Calculated properties

C4H7GaO8 (Ibam) by r²SCAN+rVV10 -> field gradient Vzz (Ga) 2.34 ×10²¹ V/m², field gradient's asymmetry (Ga) 0.26, quadrupole coupling size (Ga) 9.68 MHz, highest NQR line (Ga) 4.90 MHz
La2MgRh3Ge4 (P-4m2) by DFT (r2SCAN) -> field gradient Vzz (La) 5.72 ×10²¹ V/m², field gradient's asymmetry (La) 0.43, quadrupole coupling size (La) 28.5 MHz, highest NQR line (La) 5.99 MHz, field gradient Vzz (Mg) 0.19 ×10²¹ V/m², field gradient's asymmetry (Mg) 0.00
Gd2Cu(SO4)2(TeO3)2 (P-1) by r²SCAN+U -> field gradient Vzz (Gd) 6.36 ×10²¹ V/m², field gradient's asymmetry (Gd) 0.82, quadrupole coupling size (Gd) 195 MHz, highest NQR line (Gd) 108 MHz, field gradient Vzz (Cu) -18.4 ×10²¹ V/m², field gradient's asymmetry (Cu) 0.36
Nd3MnBi5 (P63/mcm) by r²SCAN+rVV10 -> field gradient Vzz (Mn) 0.35 ×10²¹ V/m², field gradient's asymmetry (Mn) 0.00, quadrupole coupling size (Mn) 2.77 MHz, highest NQR line (Mn) 0.830 MHz
LaMgPdAg (R3m) by DFT (r2SCAN) -> field gradient Vzz (Ag) 8.40 ×10²¹ V/m², field gradient's asymmetry (Ag) 0.00
Hf2NbC3 (Pnma) by DFT (r2SCAN) -> field gradient Vzz (Nb) -2.20 ×10²¹ V/m², field gradient's asymmetry (Nb) 0.87, quadrupole coupling size (Nb) 17.0 MHz, highest NQR line (Nb) 2.66 MHz
FeON (I4/mmm) by DFT (r2SCAN) -> field gradient Vzz (N) -4.04 ×10²¹ V/m², field gradient's asymmetry (N) 0.17, quadrupole coupling size (N) 2.00 MHz, highest NQR line (N) 1.58 MHz
K2HBO2 (Cmc21) by DFT (r2SCAN) -> field gradient Vzz (O) -6.01 ×10²¹ V/m², field gradient's asymmetry (O) 0.14, quadrupole coupling size (O) 3.72 MHz, highest NQR line (O) 1.11 MHz
Ag4SnSb (P4mm) by DFT (r2SCAN) -> field gradient Vzz (Sn) -7.75 ×10²¹ V/m², field gradient's asymmetry (Sn) 0.01, field gradient Vzz (Sb) -3.96 ×10²¹ V/m², field gradient's asymmetry (Sb) 0.01, quadrupole coupling size (Sb) 51.9 MHz, highest NQR line (Sb) 15.6 MHz
BaWF7 (P21/c) by r²SCAN+U -> field gradient Vzz (Ba) -10.1 ×10²¹ V/m², field gradient's asymmetry (Ba) 0.79, quadrupole coupling size (Ba) 57.7 MHz, highest NQR line (Ba) 31.7 MHz, field gradient Vzz (W) 25.8 ×10²¹ V/m², field gradient's asymmetry (W) 0.48
CdNp2F11 (Ibam) by r²SCAN+U -> field gradient Vzz (Cd) 4.20 ×10²¹ V/m², field gradient's asymmetry (Cd) 0.44
Ba2IBrF2 (P4mm) by r²SCAN+rVV10 -> field gradient Vzz (I) -0.041 ×10²¹ V/m², field gradient's asymmetry (I) 0.00, quadrupole coupling size (I) 0.688 MHz, highest NQR line (I) 0.206 MHz, field gradient Vzz (Br) -2.77 ×10²¹ V/m², field gradient's asymmetry (Br) 0.00
Sr2Au3ZnSn4 (P-4m2) by DFT (r2SCAN) -> field gradient Vzz (Sr) 2.67 ×10²¹ V/m², field gradient's asymmetry (Sr) 0.16, quadrupole coupling size (Sr) 19.7 MHz, highest NQR line (Sr) 3.27 MHz, field gradient Vzz (Zn) -3.28 ×10²¹ V/m², field gradient's asymmetry (Zn) 0.00
CuAuZn (I4mm) by DFT (r2SCAN) -> field gradient Vzz (Cu) -1.15 ×10²¹ V/m², field gradient's asymmetry (Cu) 0.00, quadrupole coupling size (Cu) 6.14 MHz, highest NQR line (Cu) 3.07 MHz, field gradient Vzz (Zn) -0.51 ×10²¹ V/m², field gradient's asymmetry (Zn) 0.00
Ba2YS3 (P-3m1) by r²SCAN+rVV10 -> field gradient Vzz (Ba) -6.35 ×10²¹ V/m², field gradient's asymmetry (Ba) 0.00, quadrupole coupling size (Ba) 36.2 MHz, highest NQR line (Ba) 18.1 MHz, field gradient Vzz (Y) 2.31 ×10²¹ V/m², field gradient's asymmetry (Y) 0.00
ZrPtSi2 (Cmcm) by DFT (r2SCAN) -> field gradient Vzz (Zr) 3.12 ×10²¹ V/m², field gradient's asymmetry (Zr) 0.82, quadrupole coupling size (Zr) 13.3 MHz, highest NQR line (Zr) 3.61 MHz
K3Ac3ZrS8 (R-3m) by r²SCAN+rVV10 -> field gradient Vzz (Zr) 1.18 ×10²¹ V/m², field gradient's asymmetry (Zr) 0.00, quadrupole coupling size (Zr) 5.03 MHz, highest NQR line (Zr) 1.51 MHz
Li2MnCr2Ti2(PO4)6 (P-1) by r²SCAN+U -> field gradient Vzz (Li) 0.147 ×10²¹ V/m², field gradient's asymmetry (Li) 0.40, quadrupole coupling size (Li) 0.142 MHz, highest NQR line (Li) 0.073 MHz, field gradient Vzz (Mn) -4.12 ×10²¹ V/m², field gradient's asymmetry (Mn) 0.63
Na6ZrO5 (I4mm) by DFT (r2SCAN) -> field gradient Vzz (Zr) 11.4 ×10²¹ V/m², field gradient's asymmetry (Zr) 0.00, quadrupole coupling size (Zr) 48.3 MHz, highest NQR line (Zr) 14.5 MHz
Rb3Sr(BO3)2 (P-3m1) by DFT (r2SCAN) -> field gradient Vzz (Sr) 0.81 ×10²¹ V/m², field gradient's asymmetry (Sr) 0.00, quadrupole coupling size (Sr) 5.97 MHz, highest NQR line (Sr) 0.995 MHz, field gradient Vzz (B) 2.66 ×10²¹ V/m², field gradient's asymmetry (B) 0.00
C40H32N2O2 (C2) by r²SCAN+rVV10 -> field gradient Vzz (O) 14.5 ×10²¹ V/m², field gradient's asymmetry (O) 0.60, quadrupole coupling size (O) 8.96 MHz, highest NQR line (O) 2.53 MHz, field gradient Vzz (N) -7.68 ×10²¹ V/m², field gradient's asymmetry (N) 0.06
SrAgVTe3 (P21/m) by r²SCAN+rVV10 -> field gradient Vzz (Ag) 1.43 ×10²¹ V/m², field gradient's asymmetry (Ag) 0.89, field gradient Vzz (Sr) -2.57 ×10²¹ V/m², field gradient's asymmetry (Sr) 0.85, quadrupole coupling size (Sr) 19.0 MHz, highest NQR line (Sr) 2.97 MHz
PbCrPuO6 (P-31c) by r²SCAN+U -> field gradient Vzz (Pb) -9.85 ×10²¹ V/m², field gradient's asymmetry (Pb) 0.00, field gradient Vzz (Cr) -0.49 ×10²¹ V/m², field gradient's asymmetry (Cr) 0.00, quadrupole coupling size (Cr) 1.79 MHz, highest NQR line (Cr) 0.897 MHz
AgRhSnS3 (Cmcm) by DFT (r2SCAN) -> field gradient Vzz (Ag) -11.4 ×10²¹ V/m², field gradient's asymmetry (Ag) 0.74, field gradient Vzz (Rh) 5.72 ×10²¹ V/m², field gradient's asymmetry (Rh) 0.62, field gradient Vzz (Sn) -19.3 ×10²¹ V/m², field gradient's asymmetry (Sn) 0.17
PdRuO4 (Cmmm) by DFT (r2SCAN) -> field gradient Vzz (Ru) 8.27 ×10²¹ V/m², field gradient's asymmetry (Ru) 0.41, quadrupole coupling size (Ru) 92.0 MHz, highest NQR line (Ru) 26.8 MHz
Sr3Te2O9 (P63/mmc) by DFT (r2SCAN) -> field gradient Vzz (Te) 8.11 ×10²¹ V/m², field gradient's asymmetry (Te) 0.00
Zr4InGaC2 (P-6m2) by DFT (r2SCAN) -> field gradient Vzz (In) -26.8 ×10²¹ V/m², field gradient's asymmetry (In) 0.00, quadrupole coupling size (In) 500 MHz, highest NQR line (In) 83.3 MHz, field gradient Vzz (Ga) -17.6 ×10²¹ V/m², field gradient's asymmetry (Ga) 0.00
RhGa3 (Cmcm) by DFT (r2SCAN) -> field gradient Vzz (Rh) 4.94 ×10²¹ V/m², field gradient's asymmetry (Rh) 0.02
Mg3ZnSn2 (Ibam) by DFT (r2SCAN) -> field gradient Vzz (Zn) 1.79 ×10²¹ V/m², field gradient's asymmetry (Zn) 0.15, quadrupole coupling size (Zn) 5.29 MHz, highest NQR line (Zn) 1.58 MHz, field gradient Vzz (Sn) -7.34 ×10²¹ V/m², field gradient's asymmetry (Sn) 0.52
Y2Pt4Zn5 (Fmmm) by DFT (r2SCAN) -> field gradient Vzz (Y) 15.7 ×10²¹ V/m², field gradient's asymmetry (Y) 0.25
AuAsO4 (Cc) by r²SCAN+rVV10 -> field gradient Vzz (As) 7.38 ×10²¹ V/m², field gradient's asymmetry (As) 0.59, quadrupole coupling size (As) 55.5 MHz, highest NQR line (As) 29.3 MHz
KCdSnBr5 (C2/c) by r²SCAN+rVV10 -> field gradient Vzz (K) 1.75 ×10²¹ V/m², field gradient's asymmetry (K) 0.04, quadrupole coupling size (K) 2.55 MHz, highest NQR line (K) 1.28 MHz, field gradient Vzz (Cd) -3.63 ×10²¹ V/m², field gradient's asymmetry (Cd) 0.71